Computed values

compound & symmetry & functional & result \\
\hline
Pd$_{2}$K$_{3}$RbAs$_{2}$ & Pm, #6 & r2SCAN+rVV10 & Pd magnetic moment 0.16 Bohr magnetons \\
NpPu2F8 & C2/m & r2SCAN+U & Np magnetic moment 3.51 Bohr magnetons; Pu magnetic moment 4.86 Bohr magnetons \\
Fe$_{17}$Th$_{2}$ & R-3m, #166 & r2SCAN & Th magnetic moment -0.46 Bohr magnetons \\
RhNiF$_{6}$ & P312, #149 & r2SCAN+U & Ni magnetic moment 1.76 Bohr magnetons; Rh magnetic moment 0.60 Bohr magnetons; F magnetic moment 0.07 Bohr magnetons \\
Ti$_{4}$CoS$_{8}$ & C2/m, #12 & r2SCAN & Co magnetic moment 1.82 Bohr magnetons \\
Np$_{2}$CsF$_{8}$ & C2/m, #12 & r2SCAN+U & Np magnetic moment 3.08 Bohr magnetons \\
IrFr$_{5}$O$_{6}$ & C2/m, #12 & r2SCAN & Ir magnetic moment 0.76 Bohr magnetons \\
CrIn$_{3}$Na$_{3}$Br$_{8}$ & C2/m, #12 & r2SCAN+U+rVV10 & Cr magnetic moment 3.61 Bohr magnetons \\